First-principles data

HSE12 predicts that Mg6TeSe5 (C2/m) (remark: doubtful) has a hole effective mass m_h* harmonically averaged over directions of 0.593 m_e. PBEsol predicts that Ga2Po3TeZn (Cm) has a cell volume per atom of 32 Å3/atom. r2SCAN predicts that a free-standing 2D crystal of Mn3RhTe8 (R-3m) (2 layers thick) has a work function φ of 5.0 eV. r2SCAN predicts that the (100) surface of PtNi6Zn2 (C2/m) (3.8 Å film) has a density of electronic states g(E) within roughly 0.2 eV on either side of the Fermi level of 0.813 states/eV per atom, a spin polarisation of the electronic states near the Fermi level of -57.07 % and a maximum spin magnetic moment on a single atom of 0.939 μ_B. LDA gives the (010) surface of VCr3 (Cmcm) (8.0 Å film) a density of electronic states g(E) within roughly 0.2 eV on either side of the Fermi level of 0.975 states/eV per atom. r2SCAN gives Au substituting for Mg in MgHfN2 (I41/amd) (1 in 8) (remark: doubtful: the moment doesn't fit the electron count, so bands are partly filled on this k-mesh) a computed energy of the lowest unoccupied state relative to the highest occupied state of 0.000 eV. r2SCAN+SOC predicts that Al8C11ClTa4Ti16 (R3m) has a density of electronic states g(E) within roughly 0.4 eV on either side of the Fermi level of 0.358 states/eV per atom. HSE06 gives Ta2Ge (I4/mcm) a density of electronic states g(E) within roughly 0.2 eV on either side of the Fermi level of 0.457 states/eV per atom. PBEsol gives ordered In0.5Ga0.5Te0.5S0.5 (Ima2) a computed E_g of 0.0 eV. r2SCAN predicts that a neutral Ru vacancy (V_Ru) (next to 4 Co, 4 Ru and 4 Ta) in Co3Ru3Ta2 (P4mm) (supercell of 32 atoms) has a density of electronic states g(E) within roughly 0.4 eV on either side of the Fermi level of 1.037 states/eV per atom. r2SCAN predicts that HgS3Zn2 (11-20) (R3m) (film 7.8 angstroms in thickness) has a VBM depth below vacuum of 6.2 eV. HSE06 gives As2B2GaSb (Imm2) (remark: doubtful: it includes the strain energy of another functional's geometry) an E_form of 0.1 eV per atom. HSE06 predicts that the (100) surface of Hf3NiGe2 (Pnma) (5.3 Å film) has a VBM depth below vacuum of 4.4 eV. mBEEF predicts that the (001) surface of MgY2F8 (C2/m) (12.9 Å film) has an E_vac − E_CBM of 1.4 eV. PET-OMat-S (machine-learned potential) predicts that a substitutional I impurity at the Te site (I_Te) in ordered Cd0.5Zn0.5Se0.75Te0.25 (C2) (site fraction 1/4) has a substitutional energy of 0.3 eV. HSEsol predicts that a neutral Se interstitial in CuAsSe2 (Pnma) (32-atom cell) has a computed largest spacing between adjacent energy levels near the Fermi level of 0.628 eV and a computed energy of the lowest unoccupied state relative to the highest occupied state of 0.628 eV.